First-principles data

AgS2 [Cc, No. 9] / r2SCAN / electrons per atom (filled shells, Ag 4d) 9.8 / band centre from the valence band top (filled shells, Ag 4d) -3.11 eV / electrons per atom (filled shells, S 3p) 4.3 / band centre from the valence band top (filled shells, S 3p) -3.65 eV
C18H18S4 [P21/c, No. 14] / r2SCAN+rVV10 / energy of formation 0.0 eV/atom
CeYBr6 [C2/m, No. 12] / r2SCAN+rVV10 / electron mass (along [101]) 5.0 m_e / electron mass (along [10−1]) 40 m_e
Ba2SrPt9 [R-3m, No. 166] / r2SCAN / energy of formation -0.7 eV/atom
K3Au3Bi2 [R-3m, No. 166] / r2SCAN+rVV10 shifted to the HSE06 gap / refractive index at long wavelengths 3.54 / electronic permittivity 12.5 / refractive index at 589 nm 4.39 / birefringence at long wavelengths 0.195 / birefringence at 589 nm 0.544 / onset of direct absorption at 1 per μm 1.23 eV
BaAg2GeSe4 [I222] / r2SCAN+rVV10 / shear modulus 16.2 GPa / Young's modulus 42.9 GPa / Poisson ratio 0.33 / density 5.84 g/cm³ / hydrostatic bulk modulus 37.5 GPa / universal anisotropy index 0.71; vs experiment: density = 5.687 g/cm³ (orthorhombic, X-ray density)
C14H18N3OP [Cmc21, No. 36] / r2SCAN+rVV10 / volume 9 Å³/atom
LaCo2GeB [I4mm, No. 107] / r2SCAN / plasma frequency 3.27 eV / rms Fermi velocity 3.42 ×10⁵ m/s / resistivity times mean free path 16.5 ×10⁻¹⁶ Ω m² / lowest plasma frequency 2.63 eV / highest plasma frequency 4.26 eV / resistivity times mean free path along best axis 10.1 ×10⁻¹⁶ Ω m²